DFT results

formula  space group  system  theory  E_vac − EF [eV]
NbW₂Mo₄(110) slab  Fmmm, orthorhombic  3.9 Å thin film  r2SCAN+SOC  4.16
CaScTiPt₂(100) slab  I-4m2, tetragonal  10.9 Å thin film  r2SCAN  3.39
Zr6In2N  Fm-3m  (111) surface, 5.1 Å film  optPBE-vdW  4.21
Y₄CTe₂(001) slab  C2/m, monoclinic  14.6 Å thin film  BEEF-vdW  3.08
Ir₄Ni(100) slab  I4/m, tetragonal  14.9 Å thin film  vdW-DF-cx  5.18
MoVS₄  -  neutral sulfur vacancy (next to 2 Mo and 1 V) in a sheet, cell size N_atoms = 36  LDA  5.92
HfZr3Pd2  P4mm  (110) surface, 4.7 Å film  MS-PBEl  3.79
Mg₂Au₄CuSn(10-10) slab  R-3m, rhombohedral  6.6 Å thin film  r2SCAN+SOC  4.31